Computed values

[HSEsol] USi3 (Pm-3m): density of states within about 0.2 eV of the Fermi level = 0.501 states/eV per atom, mean Fermi velocity = 5.837 10⁵ m/s
[GGA-PBEsol] CuPt2Si2Sr, (10-10) surface slab, around 11 Å in thickness, indices relative to the ordered structure's axes, outermost Pt exchanged for Pd (remark: doubtful): density of states within about 0.2 eV of the Fermi level = 0.359 states/eV per atom
[HSE06] Ni2P2U (I4/mmm): density of states within about 0.2 eV of the Fermi level = 0.338 states/eV per atom, spin polarisation near the Fermi level = 21.84 %, largest spin moment on one atom = 2.037 μB
[LDA] IrNbTiV (110) (F-43m), film 10.9 angstroms in thickness: density of states within about 0.2 eV of the Fermi level = 0.962 states/eV per atom